## reaction Mo((CH3)3CN)2(CH3NCH2)(N(CH3)2)* → Mo((CH3)3CN)2(N(CH3)2)* + CH3NCH2* on Mo(110)
rev-vdW-DF2 results
remark: the barrier may be too low, as DFT didn't follow the whole path
length of the breaking Mo-N bond in the transition state: 2.76 Å
absolute value of the transition-state imaginary frequency, frozen slab: 134 cm⁻¹
net Bader charge of the adsorbate at the transition state: -1.95 e
E_ZPE(TS) − E_ZPE(IS): 0.01 eV

## the reaction Mo(NH3)I* → MoI* + NH3* on Mo/N-terminated β-Mo2N(001)
rev-vdW-DF2 results
length of the breaking Mo-N bond in the transition state: 2.57 Å
absolute value of the transition-state imaginary frequency, frozen slab: 179 cm⁻¹
net Bader charge of the adsorbate at the transition state: -0.17 e
E_ZPE(TS) − E_ZPE(IS): -0.06 eV

## reaction Mo(CH3NCH2)(N(CH3)2)* → Mo(N(CH3)2)* + CH3NCH2* on Si-terminated Mo3Si(110)
rev-vdW-DF2 results
length of the breaking Mo-N bond in the transition state: 3.11 Å
absolute value of the transition-state imaginary frequency, frozen slab: 52 cm⁻¹
net Bader charge of the adsorbate at the transition state: -0.60 e
E_ZPE(TS) − E_ZPE(IS): -0.08 eV

## reaction Mo((CH3)3CN)2(N(CH3)2)2* → Mo((CH3)3CN)2(N(CH3)2)* + N(CH3)2* on Si-terminated tetragonal MoSi2(112)
rev-vdW-DF2 results
remark: the saddle has no imaginary mode on a rigid slab; the barrier may be too low, as DFT didn't follow the whole path
length of the breaking Mo-N bond in the transition state: 3.82 Å
net Bader charge of the adsorbate at the transition state: -1.05 e
E_ZPE(TS) − E_ZPE(IS): -0.03 eV